First-principles data

In3BN4 (space group P-43m, No. 215); DFT (LDA); energy of mixing from BN and InN in the F-43m structure 296.6 meV/atom